DFT results

compound, case, theory, remark, gain of s electrons in the atom's sphere (relative to the same atom without the defect)
a-InGaZnO₄, "In atom (with a share of the trapped electrons; neighbours O at 2.18, 2.22, 2.25, 2.25 and 2.34 Å; nearest metal In at 3.04 Å; 5.46 Å from the defect) at interstitial H (charge -1; as a hydroxyl; nearest metals Zn at 2.6 Å, Zn at 2.7 Å, In at 2.7 Å, In at 2.9 Å and Zn at 3.4 Å)", r²SCAN, "a learned potential made the glass; it may ionize in a larger cell; metals trap two of the electrons, and in HSE06 such forms are almost never as stable as charge +1", 0.07